Calculated properties

Crystal & Theory & Stable charge state at midgap Fermi level [e] \\
\hline
Nb substituting for W in an isolated 2H-WSe$_2$ monolayer biaxially stretched by 2% & r2SCAN+rVV10 & -1 \\